First-principles data

| Crystal | System | Functional | Remark | Mean Br-Ga ICOHP (added Br bonded to 1 Ga) [eV] | Mean Br-Ga bond order ICOBI (added Br bonded to 1 Ga) |
|---|---|---|---|---|---|
| slab of GaN(0001) passivated with NH₂ on ¾ of its uppermost Ga atoms and NH₃ on the remaining ¼, after one-for-one replacement of NH₂ by Br to a coverage of 5.7 Br/nm² | cell area 1.05 nm² | r²SCAN+rVV10 | a rebuilt layer, which a real surface needn't reach; from a provisional projection; the polar slab has an unscreened field | -5.89 | 0.82 |